DFT results

SnO2 (P3121) was studied in PBE+D3, where its energy relative to the P6222 structure equals -104.4 meV/atom.